Calculated properties

crystal  symmetry  system  method  remark  formation energy [eV]
SrInSn$_4$  Immm, #71  neutral V$_{In}$ center, 24-atom cell, from the pure elements  HSE06  doubtful: it includes the strain energy of another functional's geometry  0.12
K$_5$PdO$_2$Br  P4/mmm, #123  neutral Pd$_{Br}$ center, 36-atom cell, from the pure elements  LDA  doubtful: it includes the strain energy of another functional's geometry  5.28
Mg$_2$Sc$_3$Hf  P4/mmm, #123  neutral V$_{Hf}$ center, 24-atom cell, from the pure elements  rev-vdW-DF2  doubtful: it includes the strain energy of another functional's geometry  2.67
Ti$_2$Mo$_2$C$_3$  R-3m, #166  neutral V$_{C}$ center (next to 3 Mo and 3 Ti), 28-atom cell, from the pure elements  PET-OMAD-S (machine-learned potential)  -  1.75
Sn$_2$Ge$_5$  P-1, #2  neutral Ge$_{Sn}$ center (next to 3 Ge and 1 Sn), 28-atom cell, Sn-rich  HSE06  doubtful: it includes the strain energy of another functional's geometry  -0.13
Co$_3$NiP$_4$  Pm, #6  neutral V$_{P}$ center (next to 5 Co and 1 Ni), 32-atom cell, from the pure elements  SOGGA  doubtful: it includes the strain energy of another functional's geometry  1.62
PdBiSe  P213  neutral Pd-on-Se antisite, 24-atom cell, from the pure elements  r2SCAN+SOC  doubtful: it includes the strain energy of another functional's geometry  1.36
TaNb$_2$  Cmmm, #65  neutral Ta$_{Nb}$ center (next to 8 Nb), 24-atom cell, Ta-rich  r2SCAN  -  0.03
Mg3RhPt2  P-3m1  neutral Rh vacancy, 48-atom cell, from the pure elements  rev-vdW-DF2  doubtful: it includes the strain energy of another functional's geometry  0.43
Ti5VAu2  P-4m2  neutral Au-on-V antisite, 32-atom cell, from the pure elements  vdW-DF-C09  doubtful: it includes the strain energy of another functional's geometry  -0.36
MgGa$_3$  Pm-3m, #221  neutral Ga$_{i}$ center, 32-atom cell, Ga-rich  r2SCAN  -  0.73
ScPtNiSn  F-43m, #216  neutral Ni$_{Sn}$ center, 32-atom cell, from the pure elements  MACE-MPA-0 (machine-learned potential)  -  0.82
Ge$_2$Bi$_2$STe$_4$  R3m, #160  neutral V$_{Te}$ center (next to 3 Bi), 36-atom cell, from the pure elements  LDA  doubtful: it includes the strain energy of another functional's geometry  1.37
Ba$_4$PdSeI$_2$  P2/m, #10  neutral Se$_{Pd}$ center, 32-atom cell, from the pure elements  HSE06  doubtful: it includes the strain energy of another functional's geometry  -3.01
ordered Sr$_{0.75}$Ca$_{0.25}$O  Pm-3m, #221  neutral Ca$_{Sr}$ center, 32-atom cell, from the pure elements  SevenNet-l3i5+D3(BJ) (machine-learned potential)  -  -0.39
CaTiO$_3$  R-3, #148  neutral O$_{i}$ center, 40-atom cell, from the pure elements  r2SCAN  -  1.13
TlMnVBr$_6$  P312, #149  neutral v$_{Br}$ center, 27-atom cell, from the pure elements  MACE-MPA-0 (machine-learned potential)  -  1.67
Co$_4$Ni$_3$Ag  P2/m, #10  neutral Ag$_{Co}$ center (next to 4 Ag, 6 Co and 2 Ni), 32-atom cell, from the pure elements  r2SCAN  -  0.86
GeSe$_2$  I-42d, #122  neutral V$_{Ge}$ center, 30-atom cell, Ge-rich  PET-OMat-S (machine-learned potential)  -  2.14
Mg$_2$ScAu$_4$Al  R-3m, #166  neutral V$_{Sc}$ center, 32-atom cell, from the pure elements  PBEsol  -  2.47
CaAgZnSi$_2$  I-4m2, #119  neutral V$_{Ag}$ center, 25-atom cell, from the pure elements  r2SCAN-L  doubtful: it includes the strain energy of another functional's geometry  0.62
Pd$_2$O$_3$  Cmmm, #65  neutral V$_{Pd}$ center (site 2 of 3), 30-atom cell, Pd-rich  SevenNet-0 (machine-learned potential)  -  1.52
ordered NbMoS$_{3.5}$Se$_{0.5}$  P3m1, #156  neutral V$_{S}$ center (site 6 of 7), 36-atom cell, from the pure elements  r2SCAN+D3(BJ)  -  3.58
MnCoGa2  P4/mmm  neutral Ga vacancy, 32-atom cell, from the pure elements  SevenNet-l3i5 (machine-learned potential)  -  1.73
La$_4$Zn$_2$In  R-3m, #166  neutral La$_{Zn}$ center, 28-atom cell, from the pure elements  PBEsol  -  0.95
ordered SnS$_{1.2}$Se$_{0.8}$  P3m1, #156  neutral S$_{Se}$ center (site 2 of 4), 45-atom cell, from the pure elements  rVV10  -  -0.35
ScZr$_4$Ni$_5$Sn$_5$  R3m, #160  neutral Zr$_{Sn}$ center (site 3 of 5), 45-atom cell, from the pure elements  PBEsol  -  3.05
Zr$_5$AlSn$_2$  C2/c, #15  neutral Zr$_{Sn}$ center, 32-atom cell, from the pure elements  r2SCAN  -  2.36
HfOsP  P31m, #157  neutral Os$_{Hf}$ center, 27-atom cell, from the pure elements  PBEsol  -  3.20
BaGa$_2$O$_4$  Ama2, #40  neutral V$_{Ba}$ center, 42-atom cell, from the pure elements  SCAN+rVV10  doubtful: it includes the strain energy of another functional's geometry  10.25
Ta$_5$NbRu$_6$  C2/m, #12  neutral V$_{Ru}$ center (next to 2 Nb, 5 Ru and 6 Ta), 24-atom cell, from the pure elements  PBEsol  -  2.51
Co9Se8  I4/mmm  neutral Co interstitial, 34-atom cell, Co-rich  PBEsol  -  1.21